DFT results

rev-vdW-DF2 run on adsorption of WF6 on Ta-terminated θ-TaN(0001) (bare), adsorbed without dissociation, 1.12/nm² (remark: the surface is metastable, as it has a lower form; at best metastable, as a reacted form is lower in r2SCAN+rVV10) finished: shortest bond from adsorbate F to surface Ta = 2.06 Å